formula; case; theory; remark; result
O vacancy near the amorphous Al2O3/β-Ga2O3(-201) interface; 3.3 Å into the β-Ga2O3 from interface 1, at a site bonded to 3 Ga; r²SCAN; "one site in one model; a metastable level in HSE06; the same calculation in HSE06 missed its lab check"; "transition level above valence band of β-Ga2O3 (+2/+1) 2.27 eV; transition level above valence band of β-Ga2O3 (+1/0) 1.99 eV"
V_O–Cl pair near the amorphous SiO2/β-Ga2O3(-201) heterointerface; 1.0 Å into the β-Ga2O3 from interface 1; TASK; "one site in one model; one charge is only metastable; the same calculation in HSE06 missed its lab check"; transition level above valence band of β-Ga2O3 (0/-1) 4.23 eV